With HSE, we obtain for Hg2Ge2As3P [C2] a theoretical density of 6.76 g/cm³ and an E_hull (compound itself excluded from the hull) of 21 meV per atom.
Calculations on Al2Ir3Ti3 [#123] with r²SCAN yield a theoretical density of 10.80 g/cm³, an E_hull (compound itself excluded from the hull) of 116 meV per atom, a cohesive energy of the solid of 6.19 eV/atom and a total DOS at the Fermi energy of 0.45 per eV per atom.
With r²SCAN, we obtain for NiHfY [#129] a theoretical density of 8.40 g/cm³, an E_hull (compound itself excluded from the hull) of 18 meV per atom, a cohesive energy of the solid of 5.36 eV/atom and a total DOS at the Fermi energy of 0.97 per eV per atom.
With r²SCAN, we obtain for Fe5B2 [Cmmm] a theoretical density of 7.34 g/cm³, an E_hull (compound itself excluded from the hull) of 21 meV per atom, a cohesive energy of the solid of 5.29 eV/atom and a total DOS at the Fermi energy of 0.35 per eV per atom.
With r²SCAN, we obtain for In2Au2Mg [#164] a theoretical density of 10.14 g/cm³, an E_hull (compound itself excluded from the hull) of 55 meV per atom, a cohesive energy of the solid of 3.04 eV/atom and a total DOS at the Fermi energy of 0.27 per eV per atom.
Calculations on AuPd6Fe [#123] with r²SCAN yield a theoretical density of 12.36 g/cm³, an E_hull (compound itself excluded from the hull) of 4 meV per atom, a cohesive energy of the solid of 4.21 eV/atom and a total DOS at the Fermi energy of 0.77 per eV per atom.
With r²SCAN, we obtain for Fe4Ni15Zn [P4/mmm] a theoretical density of 8.94 g/cm³, an E_hull (compound itself excluded from the hull) of 0 meV per atom, a cohesive energy of the solid of 4.63 eV/atom and a total DOS at the Fermi energy of 0.51 per eV per atom.
With r²SCAN, we obtain for LaNiGe3 [I4mm] a theoretical density of 7.36 g/cm³, an E_hull (compound itself excluded from the hull) of 12 meV per atom, a cohesive energy of the solid of 4.67 eV/atom and a total DOS at the Fermi energy of 0.22 per eV per atom.
With r²SCAN, we obtain for In4Sc2O9 [#165] a theoretical density of 6.18 g/cm³, an E_hull (compound itself excluded from the hull) of 41 meV per atom and a cohesive energy of the solid of 5.36 eV/atom.
Calculations on ZrSi2-type hafnium digermanide with r²SCAN yield a theoretical density of 10.07 g/cm³, an E_hull (compound itself excluded from the hull) of -20 meV per atom, a cohesive energy of the solid of 5.19 eV/atom and a total DOS at the Fermi energy of 0.26 per eV per atom.
With r²SCAN, we obtain for GaFe3Li4O8 [#166] a theoretical density of 4.53 g/cm³ and a cohesive energy of the solid of 4.81 eV/atom.
With r²SCAN, we obtain for Ti9O2N4 [#165] a theoretical density of 5.17 g/cm³, an E_hull (compound itself excluded from the hull) of 42 meV per atom, a cohesive energy of the solid of 6.31 eV/atom and a total DOS at the Fermi energy of 0.42 per eV per atom.
With r²SCAN, we obtain for Ti3C2S [P63/mmc] a theoretical density of 4.73 g/cm³, an E_hull (compound itself excluded from the hull) of -1 meV per atom, a cohesive energy of the solid of 6.65 eV/atom and a total DOS at the Fermi energy of 0.22 per eV per atom.
In the lab, ScO(OH) (orthorhombic, Cmcm) shows a density of 3020 kg/m³, or 3.02 g/cm³. Calculations on α-scandium oxyhydroxide [#62] with r²SCAN+rVV10 yield a theoretical density of 3.31 g/cm³, an E_hull (compound itself excluded from the hull) of -8 meV per atom and a cohesive energy of the solid of 5.93 eV/atom.
Calculations on InCo5La12 [#71] with r²SCAN yield a theoretical density of 6.70 g/cm³, an E_hull (compound itself excluded from the hull) of 32 meV per atom, a cohesive energy of the solid of 4.17 eV/atom and a total DOS at the Fermi energy of 0.65 per eV per atom.
With r²SCAN, we obtain for Sc3Te2 [#62] a theoretical density of 5.43 g/cm³, an E_hull (compound itself excluded from the hull) of 2 meV per atom, a cohesive energy of the solid of 4.41 eV/atom and a total DOS at the Fermi energy of 0.42 per eV per atom.